{"formula": "Sc2C3N6", "sg": "C2/m", "xc": "DFT (PBEsol)", "energy of formation [eV/atom]": -0.7}